Calculated properties

We ran PBE on TiTaO4(100) surface (space group I-4m2) (thickness t = 3.9 Å) and found that its surface energy is 0.59 J/m². We ran PBEsol on Si(Ge)^{0} (site 1 of 5) in SiGe5N8 (space group Pm) (calculated in a cell of 28 atoms) and found that its mean outward shift of the defect site's first shell of neighbours is -0.080 Å and its largest shift of a host atom is 0.087 Å.